First-principles data

Ni2Mo3O12 in Pbcn | r2SCAN+U | bulk modulus B: 40 GPa
V3K2O8 fresnoite | r2SCAN+U (remark: the magnetic order is undecided) | magnetization M: 0.1 μB/atom
Cu2SmSi2 in I4/mmm, (103) face | r²SCAN | work function Φ: 4.1 eV
Sn7Ir3 in Im-3m, (321) face | r²SCAN | work function Φ: 4.5 eV
SnCaRb2O4 in I-4 | HSE | magnetization M: 0.0 μB/atom
Ba2C3 in Pnnm | r²SCAN | E_f: -0.1 eV/atom
IrNi7As7TeSe8 in P1, (01-1) face, no spin | r²SCAN | surface energy γ: 0.5 J/m^2
H3P7O9 in P1 | G0W0 from r2SCAN | minimum over k of Ec(k) − Ev(k) in r2SCAN-based G0W0: 6.84 eV | offset of the smallest direct gap above the band gap in G0W0 starting from r2SCAN: 0.12 eV
GaRbGe4Se10 in Pc | HSE | computed smallest direct gap: 1.87 eV | computed band gap including spin-orbit coupling: 1.67 eV
CuNdO3 in Pnma | r²SCAN | V/N: 12 Å³/atom
Ca15OsO16 in Cmcm | r²SCAN | shear modulus: 80 GPa | tensile modulus: 198 GPa
Tl3Hf6C4 in P-6m2, (0001) face | r²SCAN | surface energy γ: 0.7 J/m^2